Simulation summary

1. orthorhombic AlF₅Mn [Immm], +0.8% biaxial strain in the (100) plane: DD-r2SCANH computed band-gap energy 9.6 eV
2. Na2SnGeI6 [R3]: GGA-PBEsol reciprocal of the direction-averaged inverse hole effective mass 0.212 m₀, G_VRH 7.36 GPa, VRH-averaged elastic modulus E 19.54 GPa, C11 26.03 GPa, C12 12.70 GPa
3. triclinic La₃S₈Y [P1]: PET-OMat-S (machine-learned potential) bulk modulus B0 60 GPa
4. tetragonal CTa₄ [I4₁/amd]: AM05 near-Fermi-level density of states (DOS, window half-width ≈ 0.2 eV) 0.503 states/eV per atom
5. tetragonal GaPd₈ [I4/mmm]: GGA-PBEsol near-Fermi-level density of states (DOS, window half-width ≈ 0.2 eV) 1.102 states/eV per atom
6. tetragonal SiTaZr [I4/mmm], +4.5% shear strain between [001] and [100]: HSE12 computed band-gap energy 0.0 eV
7. orthorhombic copper metasilicate (CuSiO₃) [Pmma], +1% biaxial strain in the (001) plane: HSE06+D3(BJ) (remark: not the ground state) lowest zone-center optical phonon frequency (negative if imaginary) 46.69 cm⁻¹
8. tetragonal Li₂S₄SnZn [I4̄2m]: LDA E_f -1.0 eV/atom